HSE06 ΔSCF on r²SCAN+rVV10 geometries gives a surface O atom (bonded to 2 Hf, and to Ta of the adsorbate; 0.1 Å below the adsorbate-free surface's top heavy atom) beside the adsorbed product of the step O-H* + Ta(NMe2)5 → O-Ta(NMe2)4* + HNMe2 on hydroxylated monoclinic HfO$_2$(001) surface (7.6 bridging OH/nm²) (0.95 nm⁻² coverage) (remark: its lab check passed, but had no case like this; the product may have lower forms) an O 1s core ionization energy (relative to the vacuum level of the surface with no adsorbate, calibrated using one experimental peak) of 534.80 eV and an O 1s binding energy shift relative to the substrate peak of -0.51 eV.